First-principles data

Calculations on gaseous CoCl(tmeda) (name: chloro(tetramethylethylenediamine)cobalt) with G0W0@ωB97X-D3(BJ)//ωB97X-D3(BJ) (remark: not checked against measurements) yield an ionisation energy of occupied level 37, counted from the highest, degenerate levels grouped of 29.8 eV.